Calculated properties

ZrTe2 (C2/m) by DFT-PBEsol → smallest interatomic separation 2.876 Å
nickel(II) metavanadate (C2/c) by hybrid DFT (HSE06) → smallest interatomic separation 1.625 Å